Computed values

## Mg3NiGa3 (C2/m)
DFT-r2SCAN results
cell volume per atom: 17.8 Å3/atom

## Cs2ThTe3 (C2/m)
r2SCAN+rVV10 results
cell volume per atom: 45.0 Å3/atom